Formula, Space group, Case, Functional, Remark, Result
K2Ge2SiO7, #4, -, r2SCAN+rVV10, -, magnetic moment 0.0 Bohr magnetons per atom
double perovskite strontium aluminum tantalate, #225, -, HSE06 hybrid DFT, -, computed minimum direct energy gap 5.22 eV; computed band gap with SOC 5.12 eV
2H-vanadium ditelluride, -, -, HSE06 hybrid DFT, -, computed E_g 0.5 eV
Ba2Ir3O10, #12, -, r2SCAN meta-GGA, -, formation energy -1.5 eV atom⁻¹
AgFe2F7, P-1, -, r2SCAN meta-GGA, -, D_calc 3.98 g/cm3; signed distance to the hull of all other phases (positive above) 35 meV per atom; cohesive energy 4.14 eV atom⁻¹
Ac3BC2N, P2/m, (010) surface, r2SCAN meta-GGA, perhaps lowered by a distortion, specific surface energy 0.8 J/m^2
Mg3RuI8, #164, -, HSE06+D3, -, average volume per atom 31 Å³ per atom
InGa3Sb4, P-43m, -, r2SCAN+rVV10, -, magnetic moment 0.0 Bohr magnetons per atom
double perovskite Sr2CaWO6, #14, -, r2SCAN+rVV10, -, D_calc 5.99 g/cm3; signed distance to the hull of all other phases (positive above) -42 meV per atom; cohesive energy 6.27 eV atom⁻¹
Y4Ta12O35Se, Cm, -, r2SCANh, -, average volume per atom 12 Å³ per atom
Mg14CdPb, P-3m1, -, r2SCAN meta-GGA, -, formation energy 0.0 eV atom⁻¹
W2CoGa, P4/nmm, -, r2SCAN meta-GGA, -, computed E_g 0.0 eV
Cs7MgTe5F23, P-1, -, r2SCAN+rVV10, -, formation energy -2.6 eV atom⁻¹
Sr3NiCu3, C2/m, -, r2SCAN meta-GGA, -, formation energy 0.0 eV atom⁻¹
niobium oxyphosphate, #19, -, r2SCAN+rVV10, -, D_calc 3.45 g/cm3; signed distance to the hull of all other phases (positive above) 17 meV per atom; cohesive energy 6.20 eV atom⁻¹
CaAl2As2, R-3m, -, HSE06 hybrid DFT, -, computed minimum direct energy gap 1.66 eV; computed band gap with SOC 0.72 eV
Hf3Ni4Si4, #71, -, r2SCAN meta-GGA, -, "√⟨v_F²⟩ 3.00 10⁵ m/s; ω_p,a 1.17 eV; intraband plasma frequency for b-axis polarisation 1.96 eV; ω_p (E ∥ c) 2.42 eV"
Ta3WNi2N(0 0 1) surface, #141, spin polarization neglected, r2SCAN meta-GGA, -, specific surface energy 3.2 J/m^2
Mg2ZnBeTe4, I-4, -, r2SCAN+rVV10, -, largest principal effective mass of holes 0.73 m0; vertical energy spacing from the valence band edge to the next band below 0.00 eV; minimum VB1–VB2 splitting over states near the VBM 0.00 eV; energy separation between the VBM and the opposite-spin valence band edge 0.00 eV
Nd2Ge3O9, #2, -, r2SCAN meta-GGA, -, shear modulus μ 70 GPa; Young's modulus E 183 GPa
LiVMoO6, #11, -, r2SCAN+rVV10, -, magnetic moment 0.0 Bohr magnetons per atom
Be2GaSi2N5, #4, -, r2SCAN meta-GGA, -, computed E_g 5.0 eV
Sr11As6O2, #115, -, r2SCAN meta-GGA, -, shear modulus μ 25 GPa; Young's modulus E 63 GPa
MnSi2O6, C2/c, -, r2SCAN meta-GGA, -, largest site-resolved magnetic moment 2.38 μ_B; net magnetization 0.00 T; ferromagnetic stabilization energy relative to the lowest competing magnetic order -5 meV per magnetic atom